Computed values

compound, symmetry, system, theory, shortest Te···Te pair distance d_min [Å]
monoclinic Ag4Bi2Sb2TeSe7, P2/m, far pair, r2SCAN, 5.586